Simulation summary

| Compound | Space group | Theory | Result |
|---|---|---|---|
| Yb3Ag2HgGe3 | Cm | HSE06 | calculated band-gap energy 0.00 eV |
| Sn4CrC5 | P3m1 | HSE06 | net magnetization 0.20 μB per atom |